First-principles data

formula	space group	case	method	result
AgAu9Mg2	#123	point defect Cd_Mg, 1 in 4	r2SCAN meta-GGA	a 4.122 angstrom; lattice parameter c 12.32 angstrom; average nearest-neighbor distance at the 12-coordinate dopant site 2.928 angstrom; relative change in volume per atom 0.737 %
Cd3Zn4Se7	R3	In substituting for Cd, 1 in 6	r2SCAN meta-GGA	a 11.01 angstrom; lattice parameter c 10.21 angstrom; average nearest-neighbor distance at the 4-coordinate dopant site 2.718 angstrom; relative change in volume per atom 1.448 %
ReCoSi	P-62m	-	r2SCAN meta-GGA	a 5.773 angstrom; lattice parameter c 3.747 angstrom; D_calc 12.59 g/cm³; average nearest-neighbor distance ⟨dNN⟩ 2.295 angstrom; mean interatomic distance between rhenium and its 15 nearest neighbouring atoms 2.750 angstrom
B4N3P	#38	point defect Se_P, 1 in 8	r2SCAN meta-GGA	a 2.736 angstrom; cell parameter along the b axis 5.548 angstrom; lattice parameter c 7.797 angstrom; average nearest-neighbor distance at the 4-coordinate dopant site 1.901 angstrom; relative change in volume per atom 0.687 %
Pd3Te2	#63	point defect Pt_Pd (9-fold site), 5.56% Pt	r2SCAN meta-GGA	a 3.901 angstrom; cell parameter along the b axis 12.79 angstrom; lattice parameter c 7.954 angstrom; average nearest-neighbor distance at the 9-coordinate dopant site 2.855 angstrom; relative change in volume per atom 0.086 %
Co2RhNb2	#127	point defect Ni_Rh, 1 in 6	r2SCAN meta-GGA	a 6.809 angstrom; lattice parameter c 2.978 angstrom; average nearest-neighbor distance at the 14-coordinate dopant site 2.847 angstrom; relative change in volume per atom -0.400 %
alpha-Sr2VO4	I4/mmm	Ca substituting for Sr, 1 in 10	r2SCAN meta-GGA	a 3.786 angstrom; lattice parameter c 12.64 angstrom; average nearest-neighbor distance at the 9-coordinate dopant site 2.602 angstrom; relative change in volume per atom -0.908 %
Pd4LiSr2Sb3	#115	-	r2SCAN meta-GGA	a 4.579 angstrom; lattice parameter c 10.68 angstrom; D_calc 7.215 g/cm³; average nearest-neighbor distance ⟨dNN⟩ 2.803 angstrom; mean interatomic distance between lithium and its 4 nearest neighbouring atoms 2.644 angstrom